First-principles data

We ran Boltzmann equation in the hybrid HSE06 on Hf(CN2)2 in Pbcn and found that its share of the lattice thermal conductivity that is tunnelling between modes at 300 K by the Boltzmann equation in HSE06 is 16.00 %, its ratio of the best direction's lattice thermal conductivity to the worst's at 300 K by the Boltzmann equation in HSE06 is 1.64, its lattice thermal conductivity in HSE06 at 300 K in the worst direction is 1.80 W/(m K), its mean width of the phonons, as a share of their frequency, at 300 K by the Boltzmann equation in HSE06 is 3.50 % and its mean lattice thermal conductivity at 300 K by the Boltzmann equation in HSE06 is 2.23 W/(m K).
We ran Boltzmann equation in the hybrid HSE06 on Pd2Ga2O7 in C2/m and found that its share of the lattice thermal conductivity that is tunnelling between modes at 300 K by the Boltzmann equation in HSE06 is 2.34 %, its ratio of the lattice thermal conductivity in HSE06 at 300 K in the best direction to that in the worst is 6.2, its lattice thermal conductivity in HSE06 at 300 K in the worst direction is 4.96 W/(m K), its mean width of the phonons, as a share of their frequency, in HSE06 at 300 K is 1.1 % and its mean lattice thermal conductivity at 300 K by the Boltzmann equation in HSE06 is 14.59 W/(m K).
We ran Boltzmann equation in the hybrid HSE06 on cotunnite HfO2 and found that its share of the lattice thermal conductivity that is tunnelling between modes at 300 K by the Boltzmann equation in HSE06 is 6.77 %, its ratio of the best direction's lattice thermal conductivity to the worst's at 300 K by the Boltzmann equation in HSE06 is 1.43, its lattice thermal conductivity in HSE06 at 300 K in the worst direction is 5.70 W/(m K), its mean width of the phonons, as a share of their frequency, at 300 K by the Boltzmann equation in HSE06 is 2.32 % and its mean lattice thermal conductivity at 300 K by the Boltzmann equation in HSE06 is 7.09 W/(m K). Experiment gives HfO2 (phase not stated) a thermal conductivity of 1.7 W/(m K).
We ran Boltzmann equation in the hybrid HSE06 on BaLaY3Si3O13 in P-3 and found that its share of the lattice thermal conductivity that is tunnelling between modes at 300 K by the Boltzmann equation in HSE06 is 30.39 %, its ratio of the best direction's lattice thermal conductivity to the worst's at 300 K by the Boltzmann equation in HSE06 is 1.04, its lattice thermal conductivity in its worst direction at 300 K by the Boltzmann equation in HSE06 is 1.58 W/(m K), its mean width of the phonons, as a share of their frequency, in HSE06 at 300 K is 3.1 % and its mean lattice thermal conductivity at 300 K by the Boltzmann equation in HSE06 is 1.62 W/(m K).
When GaCrF6 in R32 is calculated with Boltzmann equation in the hybrid HSE06, the share of the lattice thermal conductivity that is tunnelling between modes at 300 K by the Boltzmann equation in HSE06 is 9.50 % and the mean width of the phonons, as a share of their frequency, at 300 K by the Boltzmann equation in HSE06 is 1.91 %.
When InWO4 in Cmmm is calculated with Boltzmann equation in the hybrid HSE06, the share of the lattice thermal conductivity that is tunnelling between modes at 300 K by the Boltzmann equation in HSE06 is 1.08 % and the mean width of the phonons, as a share of their frequency, at 300 K by the Boltzmann equation in HSE06 is 1.43 %.
When LiVRuSi in P4/nmm is calculated with Boltzmann equation in the hybrid HSE06, the share of the lattice thermal conductivity that is tunnelling between modes at 300 K by the Boltzmann equation in HSE06 is 1.22 % and the mean width of the phonons, as a share of their frequency, at 300 K by the Boltzmann equation in HSE06 is 0.67 %.
We ran Boltzmann equation in the hybrid HSE06 on Al5C3N in P6_3/mmc and found that its share of the lattice thermal conductivity that is tunnelling between modes at 300 K by the Boltzmann equation in HSE06 is 3.84 %, its ratio of the best direction's lattice thermal conductivity to the worst's at 300 K by the Boltzmann equation in HSE06 is 1.10, its lattice thermal conductivity in its worst direction at 300 K by the Boltzmann equation in HSE06 is 16.36 W/(m K), its mean width of the phonons, as a share of their frequency, at 300 K by the Boltzmann equation in HSE06 is 2.08 %, its mean lattice thermal conductivity at 300 K by the Boltzmann equation in HSE06 is 17.41 W/(m K) and its mean lattice thermal conductivity in HSE06 at 300 K in grains of 20 nm is 7.5 W/(m K).
When MgCdSi2As4 in I-4 is calculated with Boltzmann equation in the hybrid HSE06, the share of the lattice thermal conductivity that is tunnelling between modes at 300 K by the Boltzmann equation in HSE06 is 0.68 %, the ratio of the lattice thermal conductivity in HSE06 at 300 K in the best direction to that in the worst is 1.1, the lattice thermal conductivity in HSE06 at 300 K in the worst direction is 9.70 W/(m K), the mean width of the phonons, as a share of their frequency, in HSE06 at 300 K is 0.7 % and the mean lattice thermal conductivity at 300 K by the Boltzmann equation in HSE06 is 10.54 W/(m K).
We ran Boltzmann equation in the hybrid HSE06 on Be2Ge5N8 in C2/m and found that its share of the lattice thermal conductivity that is tunnelling between modes at 300 K by the Boltzmann equation in HSE06 is 0.53 %, its ratio of the best direction's lattice thermal conductivity to the worst's at 300 K by the Boltzmann equation in HSE06 is 1.50, its lattice thermal conductivity in its worst direction at 300 K by the Boltzmann equation in HSE06 is 43.46 W/(m K), its mean width of the phonons, as a share of their frequency, at 300 K by the Boltzmann equation in HSE06 is 0.30 % and its mean lattice thermal conductivity in HSE06 at 300 K is 55.2 W/(m K).
When Co2(TeO3)F2 in Pnma is calculated with Boltzmann equation in the hybrid HSE06, the share of the lattice thermal conductivity that is tunnelling between modes at 300 K by the Boltzmann equation in HSE06 is 14.72 % and the mean width of the phonons, as a share of their frequency, at 300 K by the Boltzmann equation in HSE06 is 2.78 %.
We ran Boltzmann equation in the hybrid HSE06 on MgNi3O4 in I4/mmm and found that its share of the lattice thermal conductivity that is tunnelling between modes at 300 K by the Boltzmann equation in HSE06 is 0.99 % and its mean width of the phonons, as a share of their frequency, at 300 K by the Boltzmann equation in HSE06 is 1.31 %.
We ran Boltzmann equation in the hybrid HSE06 on ZnAlON in Pna2_1 and found that its share of the lattice thermal conductivity that is tunnelling between modes at 300 K by the Boltzmann equation in HSE06 is 1.52 %, its ratio of the best direction's lattice thermal conductivity to the worst's at 300 K by the Boltzmann equation in HSE06 is 1.31, its lattice thermal conductivity in its worst direction at 300 K by the Boltzmann equation in HSE06 is 15.03 W/(m K), its mean width of the phonons, as a share of their frequency, at 300 K by the Boltzmann equation in HSE06 is 1.32 %, its mean lattice thermal conductivity at 300 K by the Boltzmann equation in HSE06 is 16.84 W/(m K) and its mean lattice thermal conductivity in HSE06 at 300 K in grains of 20 nm is 3.3 W/(m K).
When Na3In2Hf4N8F in P3m1 is calculated with Boltzmann equation in the hybrid HSE06, the share of the lattice thermal conductivity that is tunnelling between modes at 300 K by the Boltzmann equation in HSE06 is 4.27 %, the ratio of the lattice thermal conductivity in HSE06 at 300 K in the best direction to that in the worst is 7.3, the lattice thermal conductivity in HSE06 at 300 K in the worst direction is 1.87 W/(m K), the mean width of the phonons, as a share of their frequency, in HSE06 at 300 K is 2.0 % and the mean lattice thermal conductivity at 300 K by the Boltzmann equation in HSE06 is 9.71 W/(m K).
When Mg2Si5N8 in Cc is calculated with Boltzmann equation in the hybrid HSE06, the share of the lattice thermal conductivity that is tunnelling between modes at 300 K by the Boltzmann equation in HSE06 is 7.11 %, the ratio of the best direction's lattice thermal conductivity to the worst's at 300 K by the Boltzmann equation in HSE06 is 1.75, the lattice thermal conductivity in its worst direction at 300 K by the Boltzmann equation in HSE06 is 7.87 W/(m K), the mean width of the phonons, as a share of their frequency, at 300 K by the Boltzmann equation in HSE06 is 1.24 % and the mean lattice thermal conductivity in HSE06 at 300 K is 10.7 W/(m K).
When ScMo2O6 in P2_1 is calculated with Boltzmann equation in the hybrid HSE06, the share of the lattice thermal conductivity that is tunnelling between modes at 300 K by the Boltzmann equation in HSE06 is 6.57 % and the mean width of the phonons, as a share of their frequency, in HSE06 at 300 K is 1.9 %.
When Mg4V2O9 in P-3c1 is calculated with Boltzmann equation in the hybrid HSE06, the share of the lattice thermal conductivity that is tunnelling between modes at 300 K by the Boltzmann equation in HSE06 is 19.05 %, the ratio of the best direction's lattice thermal conductivity to the worst's at 300 K by the Boltzmann equation in HSE06 is 1.19, the lattice thermal conductivity in HSE06 at 300 K in the worst direction is 4.60 W/(m K), the mean width of the phonons, as a share of their frequency, at 300 K by the Boltzmann equation in HSE06 is 2.88 % and the mean lattice thermal conductivity at 300 K by the Boltzmann equation in HSE06 is 4.85 W/(m K).
We ran Boltzmann equation in the hybrid HSE06 on CsRbGa2TaO5(AsO4) in Pm and found that its share of the lattice thermal conductivity that is tunnelling between modes at 300 K by the Boltzmann equation in HSE06 is 53.40 %, its ratio of the best direction's lattice thermal conductivity to the worst's at 300 K by the Boltzmann equation in HSE06 is 1.31, its lattice thermal conductivity in its worst direction at 300 K by the Boltzmann equation in HSE06 is 0.75 W/(m K), its mean width of the phonons, as a share of their frequency, at 300 K by the Boltzmann equation in HSE06 is 6.83 % and its mean lattice thermal conductivity in HSE06 at 300 K is 0.83 W/(m K).
We ran Boltzmann equation in the hybrid HSE06 on CdZnS2 in P-4m2 and found that its share of the lattice thermal conductivity that is tunnelling between modes at 300 K by the Boltzmann equation in HSE06 is 0.38 %, its ratio of the best direction's lattice thermal conductivity to the worst's at 300 K by the Boltzmann equation in HSE06 is 1.04, its lattice thermal conductivity in its worst direction at 300 K by the Boltzmann equation in HSE06 is 15.38 W/(m K), its mean width of the phonons, as a share of their frequency, at 300 K by the Boltzmann equation in HSE06 is 1.23 % and its mean lattice thermal conductivity in HSE06 at 300 K is 15.8 W/(m K).
When Zn4SeS3 in R3m is calculated with Boltzmann equation in the hybrid HSE06, the share of the lattice thermal conductivity that is tunnelling between modes at 300 K by the Boltzmann equation in HSE06 is 2.00 %, the ratio of the best direction's lattice thermal conductivity to the worst's at 300 K by the Boltzmann equation in HSE06 is 1.13, the lattice thermal conductivity in HSE06 at 300 K in the worst direction is 16.8 W/(m K), the mean width of the phonons, as a share of their frequency, at 300 K by the Boltzmann equation in HSE06 is 1.70 % and the mean lattice thermal conductivity at 300 K by the Boltzmann equation in HSE06 is 18.28 W/(m K).
When Cu2BeSnS4 in I-42m is calculated with Boltzmann equation in the hybrid HSE06, the share of the lattice thermal conductivity that is tunnelling between modes at 300 K by the Boltzmann equation in HSE06 is 2.00 %, the ratio of the best direction's lattice thermal conductivity to the worst's at 300 K by the Boltzmann equation in HSE06 is 1.07, the lattice thermal conductivity in its worst direction at 300 K by the Boltzmann equation in HSE06 is 6.75 W/(m K), the mean width of the phonons, as a share of their frequency, in HSE06 at 300 K is 2.2 % and the mean lattice thermal conductivity in HSE06 at 300 K is 7.05 W/(m K).
We ran Boltzmann equation in the hybrid HSE06 on NiV2O6 in P-1 and found that its share of the lattice thermal conductivity that is tunnelling between modes at 300 K by the Boltzmann equation in HSE06 is 12.77 % and its mean width of the phonons, as a share of their frequency, at 300 K by the Boltzmann equation in HSE06 is 2.04 %.
When GeSi2N4 in R-3 is calculated with Boltzmann equation in the hybrid HSE06, the share of the lattice thermal conductivity that is tunnelling between modes at 300 K by the Boltzmann equation in HSE06 is 1.00 %, the ratio of the best direction's lattice thermal conductivity to the worst's at 300 K by the Boltzmann equation in HSE06 is 1.79, the lattice thermal conductivity in HSE06 at 300 K in the worst direction is 58.4 W/(m K), the mean width of the phonons, as a share of their frequency, at 300 K by the Boltzmann equation in HSE06 is 0.20 % and the mean lattice thermal conductivity at 300 K by the Boltzmann equation in HSE06 is 73.71 W/(m K).
We ran Boltzmann equation in the hybrid HSE06 on LaSeS in P2_1/c and found that its share of the lattice thermal conductivity that is tunnelling between modes at 300 K by the Boltzmann equation in HSE06 is 7.65 % and its mean width of the phonons, as a share of their frequency, at 300 K by the Boltzmann equation in HSE06 is 1.97 %.